Computed values

Task: estimate the r²SCAN+U shifted to the HSE06 gap result for Ba2MnMoO6 (R-3m).
Answer: refractive index at long wavelengths 2.30, electronic permittivity 5.29, refractive index at 589 nm 2.77, birefringence at long wavelengths 0.068, birefringence at 589 nm 0.177 and onset of direct absorption at 1 per μm 2.05 eV

Q: What does r²SCAN+rVV10 shifted to the HSE06 gap give for HgZnCl2 (I4/mcm)?
A: The refractive index at long wavelengths is 2.44, the electronic permittivity is 5.95, the birefringence at long wavelengths is 1.496, the birefringence at 589 nm is 0.398, the onset of direct absorption at 1 per μm is 1.37 eV and the calculated onset above band gap is 0.49 eV.

Task: estimate the r²SCAN+rVV10 shifted to the HSE06 gap result for CuGdRaSe₃ (Cmcm).
Answer: refractive index at long wavelengths 2.55, electronic permittivity 6.49, refractive index at 589 nm 2.75, birefringence at long wavelengths 0.097, birefringence at 589 nm 0.121 and onset of direct absorption at 1 per μm 2.56 eV

Q: What does r²SCAN+rVV10 shifted to the HSE06 gap give for C₄H₄Br₂O₄ (P2₁/c)?
A: The refractive index at long wavelengths is 1.70, the electronic permittivity is 2.89, the refractive index at 589 nm is 1.72, the birefringence at long wavelengths is 0.141, the birefringence at 589 nm is 0.152 and the Abbe number is 42.

Q: What does r²SCAN+rVV10 shifted to the HSE06 gap give for Ca11AlSb9 (Iba2)?
A: The refractive index at long wavelengths is 3.38, the electronic permittivity is 11.4, the refractive index at 589 nm is 4.65, the birefringence at long wavelengths is 0.235, the birefringence at 589 nm is 0.927 and the onset of direct absorption at 1 per μm is 1.66 eV.

Q: What does r²SCAN shifted to the HSE06 gap give for NaB12CP (Ima2)?
A: The refractive index at long wavelengths is 2.59, the electronic permittivity is 6.73, the refractive index at 589 nm is 2.68, the birefringence at long wavelengths is 0.012, the birefringence at 589 nm is 0.014 and the Abbe number is 26.

Q: What does r²SCAN shifted to the HSE06 gap give for TaAc₂LiS₆ (R3̄)?
A: The refractive index at long wavelengths is 2.83, the electronic permittivity is 8.04, the refractive index at 589 nm is 3.63, the birefringence at long wavelengths is 0.039, the birefringence at 589 nm is 0.543 and the onset of direct absorption at 1 per μm is 1.92 eV.

Task: estimate the r²SCAN+rVV10 shifted to the HSE06 gap result for C₁₀H₇BF₂ (P2₁/c).
Answer: refractive index at long wavelengths 1.85, electronic permittivity 3.43, refractive index at 589 nm 1.94, birefringence at long wavelengths 0.505, birefringence at 589 nm 0.604 and Abbe number 12